Formula & Symmetry & System & Method & Remark & Bader charge of the Cu atom (defect charge 0) [e] \\
\hline
ordered Ga0.5Al0.5Sb & P-4m2 & Cu_Ga, ordered phase of the alloy & r²SCAN+rVV10 & this charge state isn't settled & 0.02 \\